First-principles data

[r²SCAN+rVV10] C10H14N2NiO6 (P21): main component V_zz of the EFG tensor at Ni = -4.66 ×10²¹ V/m², Ni quadrupolar asymmetry parameter η_Q = 0.04, unsigned quadrupole coupling constant (QCC) of Ni = 18.2 MHz, highest NQR transition frequency for Ni = 9.12 MHz
[r²SCAN] intermetallic Sc₃CoIr₂ (Cmmm): shortest Sc–Co distance = 2.73 Å, shortest Sc–Ir distance = 2.75 Å